Crystal	Space group	Method	Result
Cr5CsSe8	C2/m	DFT (r2SCAN)	mean Bader basin volume (Cs) 34.5 Å³; mean Bader basin volume (Cr) 10.8 Å³; mean Bader basin volume (Se) 28.2 Å³
RuCoCrSi	F-43m	DFT (r2SCAN)	mean Bader basin volume (Cr) 9.2 Å³; mean Bader basin volume (Co) 11.1 Å³; mean Bader basin volume (Ru) 16.1 Å³; mean Bader basin volume (Si) 11.4 Å³
BaSrAg5Al5	Amm2	DFT (r2SCAN)	mean Bader basin volume (Ba) 28.2 Å³; mean Bader basin volume (Sr) 21.4 Å³; mean Bader basin volume (Ag) 27.7 Å³; mean Bader basin volume (Al) 14.5 Å³
SrMg2Sn2	P21/m	DFT (r2SCAN)	mean Bader basin volume (Sr) 22.6 Å³; mean Bader basin volume (Mg) 8.2 Å³; mean Bader basin volume (Sn) 50.5 Å³
BiSb2As	R3m	r2SCAN+rVV10	mean Bader basin volume (Bi) 35.0 Å³; mean Bader basin volume (Sb) 31.5 Å³; mean Bader basin volume (As) 25.3 Å³
Ag6BaP2	P4/mmm	DFT (r2SCAN)	mean Bader basin volume (Ba) 26.4 Å³; mean Bader basin volume (Ag) 18.2 Å³; mean Bader basin volume (P) 23.2 Å³
Ba2Pd3AgSb4	P-4m2	r2SCAN+rVV10	mean Bader basin volume (Ba) 26.0 Å³; mean Bader basin volume (Pd) 22.3 Å³; mean Bader basin volume (Ag) 21.1 Å³; mean Bader basin volume (Sb) 26.7 Å³
Al2Y3	I4/mcm	DFT (r2SCAN)	mean Bader basin volume (Y) 19.3 Å³; mean Bader basin volume (Al) 37.4 Å³
KCoB4O6F3	P21/c	r2SCAN+U	mean Bader basin volume (K) 19.7 Å³; mean Bader basin volume (Co) 8.9 Å³; mean Bader basin volume (B) 1.2 Å³; mean Bader basin volume (O) 12.3 Å³; mean Bader basin volume (F) 14.4 Å³
VBi3Na4Se8	R-3m	r2SCAN+rVV10	mean Bader basin volume (Na) 9.7 Å³; mean Bader basin volume (Bi) 23.1 Å³; mean Bader basin volume (V) 11.8 Å³; mean Bader basin volume (Se) 35.3 Å³
Al7Pd4La3	C2/m	DFT (r2SCAN)	mean Bader basin volume (La) 21.6 Å³; mean Bader basin volume (Pd) 28.4 Å³; mean Bader basin volume (Al) 14.2 Å³
Nb2TaSe6	C2/m	r2SCAN+rVV10	mean Bader basin volume (Ta) 13.2 Å³; mean Bader basin volume (Nb) 13.6 Å³; mean Bader basin volume (Se) 26.5 Å³
Rh4MnGe2	R-3m	DFT (r2SCAN)	mean Bader basin volume (Mn) 9.3 Å³; mean Bader basin volume (Rh) 16.8 Å³; mean Bader basin volume (Ge) 12.6 Å³
Zr2AsSe2	R-3m	r2SCAN+rVV10	mean Bader basin volume (Zr) 13.8 Å³; mean Bader basin volume (As) 25.9 Å³; mean Bader basin volume (Se) 31.5 Å³
Ti6Ra2O11N2	Cm	DFT (r2SCAN)	mean Bader basin volume (Ra) 27.0 Å³; mean Bader basin volume (Ti) 7.1 Å³; mean Bader basin volume (O) 13.7 Å³; mean Bader basin volume (N) 13.4 Å³
Sn4AlPd2	R-3m	DFT (r2SCAN)	mean Bader basin volume (Pd) 21.9 Å³; mean Bader basin volume (Al) 11.8 Å³; mean Bader basin volume (Sn) 24.6 Å³
kappa-gallium oxide	Pna21	DFT (r2SCAN)	mean Bader basin volume (Ga) 7.4 Å³; mean Bader basin volume (O) 12.0 Å³
Tl3VCl6	P21/c	r2SCAN+U+rVV10	mean Bader basin volume (Tl) 30.4 Å³; mean Bader basin volume (V) 9.4 Å³; mean Bader basin volume (Cl) 29.7 Å³
CaLaMg	P4/nmm	DFT (r2SCAN)	mean Bader basin volume (Ca) 22.4 Å³; mean Bader basin volume (La) 35.5 Å³; mean Bader basin volume (Mg) 45.3 Å³
CdRb2SiTe4	I-42m	r2SCAN+rVV10	mean Bader basin volume (Rb) 27.2 Å³; mean Bader basin volume (Cd) 23.6 Å³; mean Bader basin volume (Si) 16.4 Å³; mean Bader basin volume (Te) 45.5 Å³
VPbNa2Cl6	R3	r2SCAN+U+rVV10	mean Bader basin volume (Na) 9.1 Å³; mean Bader basin volume (Pb) 24.2 Å³; mean Bader basin volume (V) 11.7 Å³; mean Bader basin volume (Cl) 32.1 Å³
U3InLi3Se8	R-3m	DFT (r2SCAN)	mean Bader basin volume (Li) 4.1 Å³; mean Bader basin volume (In) 17.1 Å³; mean Bader basin volume (U) 21.8 Å³; mean Bader basin volume (Se) 35.6 Å³
Au2YSr2	P4/mbm	DFT (r2SCAN)	mean Bader basin volume (Sr) 20.7 Å³; mean Bader basin volume (Y) 29.7 Å³; mean Bader basin volume (Au) 38.9 Å³
PaK2RbF8	I-4m2	DFT (r2SCAN)	mean Bader basin volume (Rb) 24.1 Å³; mean Bader basin volume (K) 19.4 Å³; mean Bader basin volume (Pa) 14.9 Å³; mean Bader basin volume (F) 15.8 Å³